Simulation summary

Compound, Symmetry, Case, Method, Remark, Result
triclinic W₂Ta₂S₇Te, "P1, triclinic", "Sc at the Ta position (4-fold site), 1 in 4", rVV10, doubtful: it relaxed to a cell whose proportions differ from the given one's by over 8%, density of states within about 0.4 eV of the Fermi energy 0.479 states/eV per atom
Ca2Ir4ZnGe3, P-4m2, "neutral Ir vacancy (site 3 of 3), 30-atom cell, from the pure elements", HSE06, doubtful: it includes the strain energy of another functional's geometry, E_f 0.95 eV
tetragonal Sr₂Ba₂Se₃Te, "I4/mmm, tetragonal", -, TASK, -, electron effective mass m* 0.40 mₑ
rhombohedral Zn₂Cd₂S₃Se (11-20) surface, "R3m, rhombohedral", 10.0 Å film, LDA, -, ionisation energy 5.94 eV
tetragonal HfS (hafnium monosulfide), "I4₁md, tetragonal", -, PBEsol, -, cell volume per atom 16.6 Å³/atom
tetragonal SnZnCdSe₄, "I-4, tetragonal", "neutral missing Sn atom, 35-atom cell, from the pure elements", r²SCAN+D3(BJ)-ATM, -, E_f 4.23 eV
In2Al2AsSb3, P1, "(010) surface, 11.0 Å film", HSE06, -, ionisation energy 5.11 eV
tetragonal Pt₂TaMg (110) surface, "P4/mmm, tetragonal", 12.1 Å film, r²SCAN, -, density of states within about 0.2 eV of the Fermi energy 0.578 states/eV per atom
hexagonal Mo₂WTe₆, "P-6m2, hexagonal", "neutral missing Te atom (site 2 of 3), 36-atom cell, from the pure elements", optB88-vdW, doubtful: it includes the strain energy of another functional's geometry, E_f 2.58 eV
tetragonal Zn₃AgBa₂Sb₄, "P-4m2, tetragonal", -, HSE06, -, c44 29.94 GPa; Poisson's ratio (Voigt–Reuss–Hill average) 0.332
MgPd2, Pnma, "(010) surface, 8.2 Å film", HISS, -, density of states within about 0.2 eV of the Fermi energy 0.157 states/eV per atom
tetragonal Pt₃CoFe₂, "P4/mmm, tetragonal", -, mTASK, -, density of states within about 0.4 eV of the Fermi energy 0.619 states/eV per atom; spin polarization around the Fermi energy -62.16 %; highest spin moment of any atom 3.437 μB
B2 nickel monoaluminide, "Pm-3m, cubic", -, r²SCAN+rVV10, -, density of states within about 0.4 eV of the Fermi energy 0.437 states/eV per atom
trigonal PtCo₄Ir (11-20) surface, "P-3m1, trigonal", 7.8 Å film, PET-OMat-S (machine-learned potential), -, E_surf 2.39 J/m2
monoclinic MnNaRb₂O₄ (010) surface, "P2₁/m, monoclinic", 14.9 Å film, HSE06, -, E_surf 0.36 J/m2
orthorhombic MgBaTe₂O₇, "Ama2, orthorhombic", "As at the O position (site 1 of 5), 1 in 28", GW (G0W0@r²SCAN), -, calculated maximum gap around the Fermi energy 2.058 eV; calculated energy gap between occupied and unoccupied states 2.058 eV
triclinic Al₃CuY₃, "P-1, triclinic", "neutral Cu antisite on the Al site (next to 3 Cu), 28-atom cell", PBEsol, -, density of states within about 0.4 eV of the Fermi energy 0.901 states/eV per atom
Sc4Ti2Zn7, R3m, -, PBEsol, -, total magnetic moment per atom 0.25 μ_B/atom
D022 TaAl3, I4/mmm, "Mn substituting for Ta, 1 in 9", r²SCAN, -, lattice constant a 3.835 Å; unit-cell edge length c 8.460 Å; average bond length at the dopant site (12 nearest neighbors) 2.779 Å; relative change in volume per atom -0.581 %
hexagonal Sn₂Ni₄CaSr, "P-6m2, hexagonal", "Ga at the Sn position, 1 in 8", BEEF-vdW, -, density of states within about 0.4 eV of the Fermi energy 0.660 states/eV per atom
Ca2Ag3AlSn4, C222, "Zn substituting for Sn (site 3 of 3), 1 in 12", PBEsol, doubtful, substitutional energy 0.42 eV
cubic GaYF₆, "Fm-3m, cubic", "Hf at the Y position, 1 in 8", r²SCAN, -, lattice constant a 8.097 Å; relative change in volume per atom -0.514 %
In4GaAl2As7, R3m, "neutral Al vacancy (site 2 of 2), 42-atom cell, from the pure elements", LDA, doubtful: it includes the strain energy of another functional's geometry, E_f 3.46 eV
La3Pd2Au3, Cmcm, "(010) surface, 10.5 Å film", r²SCAN, -, calculated bandgap 0.00 eV